DFT results

formula & space group & case & theory & remark & result \\
\hline
Au3In & No. 221 & - & DFT-PBEsol & doubtful & density of states within about 0.4 eV of the Fermi level 0.346 states/eV per atom \\
LuLaO2 & No. 166 & neutral lanthanum vacancy (V_La), 28-atom cell, from the pure elements & MACE-MPA-0 (machine-learned potential) & - & defect formation energy 0.32 eV \\